formula & space group & system & theory & remark & result \\
\hline
hydroxylated ($\bar{1}$11) face of monoclinic-phase ZrO$_2$ bearing 4.5 bridging OH groups per square nanometer & - & C atom (in C3H5O2; bonded to 2 H and 2 C) of reacted EtCOOH (split into C3H5O2 (on Zr) and H (on O)), adsorption density 0.75 nm⁻² & r²SCAN on r²SCAN+rVV10 geometries & other products may be lower & ground-state QTAIM charge of C 0.02 e; C Bader charge (core-hole state, incl. hole charge) -1.07 e; adsorbate's uptake of Bader electrons in response to core ionisation (overstates the charge transfer) 0.13 \\
α-cristobalite SiO$_2$(101) at a hydroxyl coverage of 4.9 nm⁻² (one OH per silanol Si) & - & reaction O-H* + GeMe4 → O-GeMe3* + CH4 (first ligand exchange), calculated in a cell of 1.63 square nanometers & transition-state theory on HSE06-D3(BJ)//r²SCAN+rVV10 & r2SCAN+rVV10 missed its lab check on barriers & log10 of the rate constant (s⁻¹) for reaction from the adsorbed state at 300 °C -3.2; log10 of the rate constant (s⁻¹) for reaction from the adsorbed state at 400 °C -1.0 \\
Pt & Fm-3m & free-standing 0.44 nm diameter [111] nanowire, 7 atoms per repeat & r²SCAN on rescaled PBEsol geometries & not checked against measurements & excess energy with respect to bulk at 0 K 1.999 eV atom⁻¹; excess energy normalized by the nominal surface area at 0 K 2.34 J/m² \\
W at the Σ17 (530)[001] symmetric tilt boundary in bcc Mo & - & substitutional at a Mo site 3.0 Å from the GB plane, one solute per 0.87 nm² & r2SCAN meta-GGA & this method missed its lab check & segregation energy relative to a substitutional site in bulk Mo (negative = favorable segregation) 0.03 eV \\